Calculated properties

bare W(110) slab, reaction CH3O3S* → CH3O2S* + O* at a full inhibitor layer of methanesulfonic acid (bound by MeSO3H → CH3SO3* + ½ H2; 6.1 per nm²), 1.48 nm² periodic slab model by rev-vdW-DF2//r²SCAN+rVV10 (remark: r2SCAN+rVV10 missed its lab check on layers' densities and losses) -> activation barrier 1.17 eV
stepped silicon (001)-(2×1) surface, rebonded SB edge structure, all other surface sites capped by H, reaction SiH4(g) → SiH3* + H* (dissociative adsorption) at the two atoms of the upper terrace's last dimer (bare Si and bare Si), 4.73 nm² simulation cell by HSE06-D3(BJ)//r²SCAN+rVV10 with a ωB97M-V cluster correction (remark: not checked against measurements) -> adsorption energy before reaction (negative if bound) -0.31 eV, reaction energy (from the separated reactants to the product) -2.33 eV
A-type La2O3, gold interstitial by DD-RSH-CAM (remark: a lower state may be missing; spin-orbit coupling matters here, and is left out; less sure for a partly filled d or f shell; r2SCAN misplaces the host's 4f levels; the host's gap may be too wide; this method missed its lab check) -> transition level above valence band (+3/+1) 2.01 eV, transition level below conduction band (+3/+1) 4.28 eV, transition level above valence band (+1/-1) 3.59 eV, transition level below conduction band (+1/-1) 2.69 eV
amorphous SiO2 with a surface Si-CH3 density of 4.1 nm⁻², surface O atom (bonded to 2 Si, and to Hf of the adsorbate; 1.5 Å below the adsorbate-free surface's top heavy atom; one of 2 alike) beside intact adsorbed HfI4, areal coverage of 0.69 per square nanometer by r²SCAN on r²SCAN+rVV10 geometries (remark: one small patch, and a learned potential made the glass; at best metastable, as a reacted form is lower) -> Bader charge of O (ground state) -1.62 e, Bader charge of O (with the core hole, counting its charge) -0.94 e, range of the initial-state O 1s shifts over the like atoms (highest less lowest) 0.24 eV
hydroxylated anatase TiO2(001), with 4.7 terminal OH per nm², surface Ti atom (bonded to 6 O; 1.4 Å below the adsorbate-free surface's top heavy atom) beside the adsorbed product of the step O-Ti(OiPr)3* + H2O → O-Ti(OH)(OiPr)2* + iPrOH (earlier: Ti(OiPr)4 binds at O-H and loses OiPr as iPrOH), coverage 0.78 per nm² by PBEsol ΔSCF on r²SCAN+rVV10 geometries (remark: its lab check passed, but had no case like this; the real surface's full reconstruction is left out; its calibration, in a metal, may not carry over; the product may have lower forms; less sure for a transition metal in a compound) -> core-level Ti 2p3/2 binding energy (from the vacuum level of the adsorbate-free surface, calibrated to one measured line) 462.75 eV
wet-chemical oxidation of SiGe by aqueous peracetic acid as modeled at the Ge-H bond of the GeH(SiH3)F-H cluster, extra explicit H2O: 3, etchant: 1 mol/L, reaction type: multistep oxidation by ωB97M-V/C-PCM//B3LYP-D4 (remark: this method missed its lab check) -> Gibbs energy of the reactant complex relative to the separated reactants (25 °C) 22.4 kJ/mol, Gibbs energy of the intermediate relative to the separated reactants (adduct, 25 °C) 24.6 kJ/mol, Gibbs energy of the product complex relative to the separated reactants (25 °C) -365.3 kJ/mol
sapphire (Al2O3), carbon substituting for oxygen paired with gallium substituting for aluminum, charge -2, C1 symmetry, local vibrational mode: the highest of 2 by r²SCAN (remark: its lab check passed, but had no case like this; the structure may be metastable in r2SCAN) -> isotope shift of the harmonic wavenumber (¹³C in place of ¹²C at the defect's C) -32.5 cm-1
gas-phase reaction ScCl3(PMe3) → ScCl3 + PMe3 by CCSD(T)//PBE0-D3(BJ) (remark: not checked against measurements) -> bond dissociation enthalpy at 298 K 155.9 kJ/mol
beta-Si3N4, titanium interstitial, total spin moment of 2 μB in the 0 charge state and 1 μB in the -1 charge state, with a metastable structure in the 0 charge state by r²SCAN (remark: one charge is never the lowest (negative U); such values missed their lab check) -> relaxation energy (charge 0, from the geometry of charge -1) 0.99 eV, Huang Rhys factor (charge 0, from the geometry of charge -1) 26, effective phonon energy (charge 0, along the 0/-1 configuration coordinate) 32 meV, relaxation energy (charge -1, from the geometry of charge 0) 0.80 eV, Huang Rhys factor (charge -1, from the geometry of charge 0) 20, effective phonon energy (charge -1, along the 0/-1 configuration coordinate) 32 meV
SnO2 (P42/mnm) doped on the Sn site at an atomic ratio Ti/(Ti + Sn) = 3.12% (8.6×10²⁰ cm⁻³), neutral dopants on a regular lattice, r2SCAN cell of the dopant-free crystal, SOC off by TASK on r²SCAN geometries (remark: not checked against measurements) -> band velocity relative to the undoped band's (corrected for the array's band folding, conduction band, at the level that one electron per dopant would reach) 0.95, spectral weight kept by the unfolded band (conduction band, at the level that one electron per dopant would reach) 85 %, share of the band on Ti (conduction band, at the level that one electron per dopant would reach) 6.9 %, share of the band on the replaced atom before doping (conduction band, at the level that one electron per dopant would reach) 1.7 %
InGaZnO4 (amorphous, low density, 5.24 g/cm³), O atom (bonded to 2 Ga and 1 Zn; 3.60 Å from the defect) at interstitial H (charge -1; as H on metal; nearest metals In at 1.7 Å, Ga at 2.7 Å, Zn at 3.0 Å, Zn at 3.3 Å and Ga at 3.5 Å) by r²SCAN (remark: not checked against measurements; a learned potential made the glass; usually not the lowest form at this charge; without the cell's charged background, about 0.2 eV higher per unit of positive charge; with the core hole its sign may differ) -> initial-state O 1s binding-energy shift (relative to its element's mean in the defect-free film) 0.16 eV, initial-state O 1s binding-energy shift (relative to the same atom without the defect) 0.00 eV
wurtzite GaN containing 4.17 at.% antimony relative to total cations, stress-free, one Ga46Sb2N48 SQS, most favourable unconstrained ferroelectric reversal path identified in a cell of 48 f.u. by HSE06 on r²SCAN+rVV10 geometries (remark: not checked against measurements; the saddle is unconfirmed; may be too low) -> switching barrier 107.9 meV per formula unit
a-InGaZnO (In:Ga:Zn = 1:1:4), Zn atom (neighbours O at 1.91, 1.98 and 1.99 Å; nearest metal Ga at 2.71 Å; 2.99 Å from the defect) at an O vacancy holding one H (charge 0; as H on metal; the missing O was bonded to 2 Ga and 2 Zn; nearest metals Zn at 1.4 Å, Ga at 1.9 Å, Ga at 2.3 Å, Zn at 2.6 Å and Zn at 3.0 Å) by LAK on r²SCAN geometries (remark: not checked against measurements; a learned potential made the glass; the isotropic part lacks core polarization; this form is never the stable one in HSE06) -> isotropic ⁶⁷Zn hyperfine coupling 187 MHz, principal ⁶⁷Zn hyperfine value (smallest in size) 172 MHz, principal ⁶⁷Zn hyperfine value (middle in size) 179 MHz, principal ⁶⁷Zn hyperfine value (largest in size) 209 MHz
vacant N site near the boundary between Al2O3 and GaN(0001), 1.5 Å into GaN from interface 1, Ga-face GaN (0001) / Al2O3, 4-fold Ga coordination by HISS (remark: one site in one model; shallow levels aren't counted; the defect moves or rebonds away from this site; includes a wider rearrangement of the stack) -> stable charge with the Fermi level at the VBM of GaN 3 e, stable charge with the Fermi level at the CBM of GaN -1 e
ordered Hf0.5Zr0.5O2 (space group Pc), fluorine substituting for oxygen, polar orthorhombic phase, Hf and Zr in alternate (001) planes, charge 0, spin 1/2, on the O site with 1 Hf and 2 Zr at a mean 2.11 Å, about C1 symmetry, nucleus: F with 2 Zr at 2.20 to 2.30 Å, 1 Hf at 2.23 Å and 1 O at 2.47 Å, part of the defect, 2.2 Å from the atom with the most spin by PBEsol on HSE06 geometries (remark: in a test radical the isotropic part was over 25% off the all-electron value) -> isotropic ¹⁹F hyperfine coupling a -1.09 MHz, axial ¹⁹F hyperfine coupling b (A∥ = a + 2b) 6.08 MHz
reaction SiClI* → SiI* + Cl* on Si-terminated ZrSi2(021) (axes c < a < b) by RPBE//rev-vdW-DF2 (remark: not checked against measurements) -> reaction energy (each species adsorbed separately) -0.85 eV
gaseous ReOF4⁻, singlet, anion of: tetrafluorooxorhenium by ωB97X-D3(BJ) -> zero-point energy 0.314 eV, lowest harmonic wavenumber 62 cm-1, highest harmonic wavenumber 1102 cm-1
WC (space group P-6m2) by PBEsol on rescaled r²SCAN geometries -> formation energy -0.23 eV per atom [lab value: formation enthalpy = -9.1 kcal/mol (hexagonal)]
Ru(0001) (clean surface), surface Ru atom (bonded to 9 Ru, and to Si of the adsorbate; level with the adsorbate-free surface's top heavy atom) beside reacted SiMe3Cl (split into C3H9Si (on Ru) and Cl (on Ru)), areal coverage of 0.99 per square nanometer by PBEsol ΔSCF on r²SCAN+rVV10 geometries (remark: its lab check passed, but had no case like this; other products may be lower) -> core-level Ru 3d5/2 binding energy (from the Fermi level, calibrated to one measured line) 279.57 eV, core-level Ru 3d5/2 binding-energy shift (relative to the substrate's own line) -0.42 eV
gas-phase reaction SiBr3I → SiBr3 + I by CCSD(T)//PBE0-D3(BJ) -> reaction enthalpy at 298 K 287.3 kJ/mol
3C-SiC (space group F-43m), Hf on Si's site, with the pure elements as reservoirs by r²SCAN with HSE06 band edges (remark: not checked against measurements) -> formation energy with Fermi level in mid gap 1.76 eV, most stable charge with Fermi level in mid gap 0.00 e
Ge(001)-(2×1) with no spectator adsorbates around the reaction site, reaction PH2* → PH* + H* (decomposition of an adsorbed fragment; the group's H moves to a surface Ge atom that is two bonds from its site, and its P atom bonds to a surface Ge atom that is two bonds from its site) at the two atoms of one dimer (Ge-PH2 and Ge-H), 2.56 nm² simulation cell by transition-state theory on HSE06-D3(BJ)//r²SCAN+rVV10 (remark: r2SCAN+rVV10 missed its lab check on barriers; a bare dimer is flat rather than buckled in some state; a spin crossing wasn't calculated) -> log10 of the rate constant of crossing the barrier in s⁻¹ (300 °C) 1.2, log10 of the rate constant of crossing the barrier in s⁻¹ (400 °C) 2.9, log10 of the rate constant of crossing the barrier in s⁻¹ (500 °C) 4.2
gas-phase reaction Al(CH3CH(CH3)O)(CH3)2 + cyclo[CH2SiH2CH2SiH2] → Al(CH2SiH2CH2SiH2CH3)(CH3CH(CH3)O)(CH3), second reactant: a molecular model of a carbosilane ring of two Si; surface modeled: a low-k organosilicate by ωB97X-D3(BJ) (remark: the new group bends back onto the metal, which a surface may not allow) -> Al-C distance (broken bond, in the product) 3.89 Å, Al-C Mayer bond order (broken bond, in the product) 0.00, Al-C distance (new bond in the product) 1.95 Å, Al-C Mayer bond order (new bond in the product) 0.99, Si-C distance (new bond in the product) 1.86 Å, Si-C Mayer bond order (new bond in the product) 1.16
P21/c ZrO2 with 12.5% of the cations replaced by Ga and 12.5% by Nb, fully relaxed, single Zr24Ga4Nb4O64 SQS by r²SCAN+rVV10 (remark: not checked against measurements) -> shortest edge of the pseudocubic cell 5.085 Å, middle edge of the pseudocubic cell 5.112 Å, longest edge of the pseudocubic cell 5.328 Å
a-Ga2O3, Ga atom (bonded to 5 O; 3.35 Å from the defect) at interstitial H (charge +1; as a hydroxyl; nearest metals Ga at 2.4 Å, Ga at 2.6 Å, Ga at 2.6 Å, Ga at 3.1 Å and Ga at 3.4 Å) by HSE06 on r²SCAN geometries (remark: such values missed their lab check; a learned potential made the glass; includes a lasting rearrangement of the glass) -> quadrupole coupling C_Q of ⁷¹Ga -7.4 MHz
exchange reaction CuI(g) + AlH3(g) → CuH(g) + AlH2I(g) by PBE0-D3(BJ)//ωB97X-D3(BJ) (remark: not checked against measurements) -> reaction enthalpy at 298 K 9.8 kJ/mol
monoclinic HfO2 (space group P21/c), interstitial C, net spin 1 μB at charge -3 and 0 μB at charge -4, in a metastable form at charge -3 by HSE (remark: one charge is never the lowest (negative U); the same atoms are lower as another defect; the host also self-traps holes; such energies were too low in their lab check) -> vertical emission energy if radiative (hole capture at charge -4) 2.66 eV, vertical photoionization energy (hole release from charge -3) 5.24 eV
clean MgO(100), etch step *OH + *OH → *O + H2O(g) (H2O forming from OH and a neighbouring OH; once the site has reacted with 2 HF), lateral cell size: 1.41 nm² by r²SCAN+rVV10 (remark: not checked against measurements; may include halogens' moves to other cations; other bonds change too; the initial surface may have a lower form) -> reaction energy (to the separated products, at the best site found) 0.83 eV
the gas-phase ion-pair formation e⁻ + MgCl(NEt2) → MgCl⁻ + NEt2⁺ (rearranged) + e⁻ by r²SCAN-D4//ωB97X-D3(BJ) (remark: not checked against measurements) -> thermochemical threshold energy at 0 K 6.63 eV
amorphous InZnO_x (In/Zn = 1/3), Zn atom (bonded to 4 O at 1.92 to 1.99 Å), non-defective cell, melt-quench realization 3 by LAK on r²SCAN geometries (remark: such values missed their lab check; a learned potential made the glass) -> quadrupole coupling C_Q of ⁶⁷Zn -15.1 MHz
short-circuited metal-insulator-metal stack (metal: Rh(111), insulator: wurtzite ZnO(0001)), film: 8 cation layers, single domain, electrodes: FCC Rh strained to film, interfaces: abrupt, layer numbering: ascending in the direction of P by r²SCAN+rVV10 (remark: not checked against measurements) -> density of states at the Fermi level in cation plane 7 0.014 per eV per cation, density of states at the Fermi level in cation plane 8 0.066 per eV per cation
Pd at the coincidence-site interface formed by joining Cu(111) to Ru(0001), substituting on the most open Cu site, one solute atom per 0.72 nm², matched at 13:12 surface cells, rotated by 16.1°, Ru strained by -2.7% and -2.7% by r²SCAN (remark: not checked against measurements; an idealized interface, with no sites tried inside the Ru) -> segregation energy from a substitutional site in bulk Cu (negative if bound) 0.08 eV